| Compound | Space group | Case | Theory | Remark | Result |
|---|---|---|---|---|---|
| tetragonal Mo$_3$WNb | I4mm | - | r2SCAN meta-GGA | - | enthalpy of formation -0.1 eV per atom |
| trigonal VTaN | P3m1 | neutral nitrogen-site vacancy ($\mathrm{v_{N}}$), vs. pure elements, 27 atoms/cell | HSE06 hybrid DFT | doubtful: it includes the strain energy of another functional's geometry | formation energy E$_f$ 2.6 eV |
| InAg$_3$Ba | - | slab cut parallel to the (100) plane, ≈8-Å-thick layer | r2SCAN meta-GGA | - | electronic DOS in a window of about ±0.2 eV centered on the Fermi energy 0.575 states/eV per atom |
| monoclinic In$_2$Cu$_3$Pd$_4$ | C2/m | - | MACE-MPA-0 (machine-learned potential) | - | lowest optical phonon frequency at Γ (imaginary shown as negative) 58.32 cm^-1 |
| trigonal AlB$_3$P$_2$As$_2$ | P3m1 | (11$\bar{2}$0) slab, 6.7 Å thick | MACE-MPA-0 (machine-learned potential) | - | E$_{surf}$ 0.7 J m⁻² |
| SrCaO2 | P4/mmm | (110) surface, 12.4 Å film | r2SCAN meta-GGA | - | theoretical E$_g$ 3.0 eV |
| Ba3Lu4O9 | R3 | - | r2SCAN meta-GGA | - | conduction-band effective mass 0.49 m0 |
| Hf3S5Te | P31m | sheet, 4 layers | DFT-LDA | - | theoretical minimum vertical band gap 1.145 eV |